{"compound": "ZnSnO3", "space_group": "R3c", "system": "-2.4% (0001) biaxial strain", "method": "PET-OMAD-S (machine-learned potential)", "strain energy [meV/atom]": 13.42, "mean in-plane stress σ∥ (positive = tensile) [GPa]": -7.967}
{"compound": "SrSnNbTiO6", "space_group": "F-43m", "system": "-0.75% (001) biaxial strain", "method": "PET-OMAD-S (machine-learned potential)", "strain energy [meV/atom]": 1.683, "mean in-plane stress σ∥ (positive = tensile) [GPa]": -2.909}
{"compound": "L10 AgAu", "system": "ε_[100] = -1%, uniaxial", "method": "EAM (force field)", "strain energy [meV/atom]": 0.635, "applied uniaxial stress (σ > 0 for tension) [GPa]": -1.241}
{"compound": "CoNiIn", "space_group": "P3m1", "system": "+1% (0001) biaxial strain", "method": "SevenNet-l3i5 (machine-learned potential)", "strain energy [meV/atom]": 2.023, "mean in-plane stress σ∥ (positive = tensile) [GPa]": 2.287}
{"compound": "MgSn3O4", "space_group": "Cm", "system": "ε_[001] = -1.2%, uniaxial", "method": "PBE+D3(BJ)", "strain energy [meV/atom]": 0.476, "applied uniaxial stress (σ > 0 for tension) [GPa]": -0.825}
{"compound": "MoTe2", "system": "sheet, +4% biaxial strain in its plane", "method": "PET-OMat-S (machine-learned potential)", "strain energy [meV/atom]": 35.10, "average in-plane stress (tensile positive) [N/m]": 3.517}
{"compound": "stannite-type Cu2ZnSnSe4", "system": "+1.5% (100) biaxial strain, out-of-plane dimension fixed", "method": "GGA-PBEsol", "strain energy [meV/atom]": 4.191, "mean in-plane stress σ∥ (positive = tensile) [GPa]": 1.984}
{"compound": "Ca6SiGeO2", "space_group": "Imm2", "system": "+1.6% uniaxial strain along [100]", "method": "GGA-PBE", "strain energy [meV/atom]": 1.789, "applied uniaxial stress (σ > 0 for tension) [GPa]": 1.768}
{"compound": "HfSnS2Se2", "space_group": "Pm", "system": "+2.4% (100) biaxial strain", "method": "vdW-DF", "strain energy [meV/atom]": 6.340, "mean in-plane stress σ∥ (positive = tensile) [GPa]": 1.508}
{"compound": "PtPdSi2", "space_group": "Pmc21", "system": "+3.6% (010) biaxial strain, out-of-plane dimension fixed", "method": "MACE-MPA-0 (machine-learned potential)", "strain energy [meV/atom]": 36.98, "mean in-plane stress σ∥ (positive = tensile) [GPa]": 9.921}
{"compound": "ordered Sn0.4Ge0.6Se0.4Te0.6", "space_group": "Cm", "system": "+3% (001) biaxial strain, out-of-plane dimension fixed", "method": "PET-OMAD-S (machine-learned potential)", "strain energy [meV/atom]": 13.28, "mean in-plane stress σ∥ (positive = tensile) [GPa]": 2.434}
{"compound": "GaAl2PAs2", "space_group": "P3m1", "system": "-2.4% biaxial strain in the (0001) plane", "method": "PET-MAD-S 1.6 (machine-learned potential)", "strain energy [meV/atom]": 13.62, "mean in-plane stress σ∥ (positive = tensile) [GPa]": -4.274}